CH2CHCH2-covered Mo(111), simulation cell of 1.2 nm² in the surface plane
functional: rev-vdW-DF2
Φ at 3.3 adsorbates per nm²: 3.53 eV
mean atoms-in-molecules (Bader) net charge per adsorbate at 3.3 per square nanometre: -0.93 e
Φ at 4.2 adsorbates per nm²: 3.60 eV
mean atoms-in-molecules (Bader) net charge per adsorbate at 4.2 per square nanometre: -0.87 e
Φ at 5.0 adsorbates per nm²: 3.49 eV
mean atoms-in-molecules (Bader) net charge per adsorbate at 5.0 per square nanometre: -0.79 e